DFT results

Formula & Space group & Case & Functional & Remark & Result \\
\hline
YPt2Pb & P63/mmc & - & LDA & - & average DOS within approximately ±0.2 eV of the Fermi level 0.520 states/eV per atom \\
Nb (columbium) & - & under uniaxial strain of -2% in the [001] direction & PBEsol+SOC & - & average DOS within approximately ±0.2 eV of the Fermi level 1.540 states/eV per atom; average vF 5.484 10⁵ m/s; strain energy per atom 3.473 meV per atom; applied uniaxial stress (σ > 0 for tension) -3.134 GPa \\
Mo2TiSiC4 & P3m1 & - & OFR2 & - & average DOS within approximately ±0.2 eV of the Fermi level 0.528 states/eV per atom \\
Au5Ag & P-62m & - & GGA-PBEsol & - & average DOS within approximately ±0.2 eV of the Fermi level 0.297 states/eV per atom; shear modulus (VRH average) 31.18 GPa; aggregate Young's modulus Y (VRH) 87.95 GPa; second-order elastic constant C11 216.1 GPa; second-order elastic constant C12 161.3 GPa; second-order elastic constant C13 123.0 GPa \\
LaCoAl6 & P4/mmm & keeping the LaCoGa6 lattice & HSE & - & average DOS within approximately ±0.2 eV of the Fermi level 0.320 states/eV per atom; shear modulus (VRH average) 59.88 GPa; aggregate Young's modulus Y (VRH) 150.1 GPa; second-order elastic constant C11 181.7 GPa; second-order elastic constant C12 46.03 GPa; second-order elastic constant C13 64.84 GPa \\
B4N2PAs & P3m1 & - & GGA-PBEsol & - & average DOS within approximately ±0.2 eV of the Fermi level 0.090 states/eV per atom \\
CuCo2Sn2 & Pmma & -0.8% biaxial strain parallel to (100) & TASK & - & average DOS within approximately ±0.2 eV of the Fermi level 0.417 states/eV per atom; spin polarization near the Fermi level -8.34 %; maximum spin magnetic moment on a single atom 1.114 μB \\
NaTiS2 & P-3m1 & at 5 GPa & GGA-PBEsol & - & average DOS within approximately ±0.2 eV of the Fermi level 0.501 states/eV per atom; average vF 3.731 10⁵ m/s \\
Nb2MoIr & P4/mmm & - & OFR2 & - & average DOS within approximately ±0.2 eV of the Fermi level 0.736 states/eV per atom; average vF 4.093 10⁵ m/s \\
ReO3 (rhenium(VI) oxide) & P6/mmm & keeping the WO3 lattice & PBEsol+SOC & - & average DOS within approximately ±0.2 eV of the Fermi level 0.212 states/eV per atom; average vF 6.818 10⁵ m/s \\
Ag3Cu3Sn2 & R3m & - & r²SCAN & - & average DOS within approximately ±0.2 eV of the Fermi level 0.214 states/eV per atom \\
VMoNi8 & P4/m & - & r2SCAN+SOC & - & average DOS within approximately ±0.2 eV of the Fermi level 1.088 states/eV per atom \\
LaCoPtSi2 & P4/nmm & (100)-layered antiferromagnetic order & GGA-PBEsol & doubtful & average DOS within approximately ±0.2 eV of the Fermi level 0.704 states/eV per atom; maximum spin magnetic moment on a single atom 0.000 μB; spin polarization near the Fermi level 15.10 % \\
RuCo2CuAl4 & I4/mmm & -0.75% biaxial strain parallel to (001) & r²SCAN & - & average DOS within approximately ±0.2 eV of the Fermi level 0.276 states/eV per atom; strain energy per atom 0.981 meV per atom; mean in-plane stress (negative in compression) -1.998 GPa \\
InSbSTe2 & Cm & - & HSE & - & average DOS within approximately ±0.2 eV of the Fermi level 0.361 states/eV per atom \\
Pb3ZnSe2Te2 & Pmm2 & on the lattice of Hg3ZnSe2Te2 & AM05 & - & average DOS within approximately ±0.2 eV of the Fermi level 0.410 states/eV per atom \\
Hf5Mn4Cu & P4/mmm & under uniaxial strain of -2.4% in the [110] direction & r²SCAN & - & average DOS within approximately ±0.2 eV of the Fermi level 0.855 states/eV per atom; spin polarization near the Fermi level -48.00 %; maximum spin magnetic moment on a single atom 1.394 μB \\
PtPd2Zn6 & C2/m & -2.25% biaxial strain parallel to (001) & HISS & - & average DOS within approximately ±0.2 eV of the Fermi level 0.205 states/eV per atom; strain energy per atom 5.076 meV per atom; mean in-plane stress (negative in compression) -2.156 GPa \\
CaMg & Pnma & - & r²SCAN & - & average DOS within approximately ±0.2 eV of the Fermi level 0.607 states/eV per atom \\
FeB-type manganese monoboride & Pnma & under uniaxial strain of +1.5% in the [010] direction & LDA & - & average DOS within approximately ±0.2 eV of the Fermi level 0.758 states/eV per atom; spin polarization near the Fermi level 27.66 %; maximum spin magnetic moment on a single atom 1.592 μB \\
LiY2Cu2 & P4/mbm & - & r2SCAN+rVV10 & doubtful & average DOS within approximately ±0.2 eV of the Fermi level 0.804 states/eV per atom \\
In2PbC & P63/mmc & - & GGA-PBEsol & - & average DOS within approximately ±0.2 eV of the Fermi level 0.312 states/eV per atom \\
W2AlC & P63/mmc & - & GGA-PBEsol & - & average DOS within approximately ±0.2 eV of the Fermi level 0.615 states/eV per atom; shear modulus (VRH average) 107.3 GPa; aggregate Young's modulus Y (VRH) 277.2 GPa; second-order elastic constant C11 328.4 GPa; second-order elastic constant C12 108.5 GPa; second-order elastic constant C13 200.0 GPa \\
TiMnAg6 & P4/mmm & keeping the TiMnPd6 lattice & r²SCAN & - & average DOS within approximately ±0.2 eV of the Fermi level 0.597 states/eV per atom; spin polarization near the Fermi level 4.12 %; maximum spin magnetic moment on a single atom 4.222 μB \\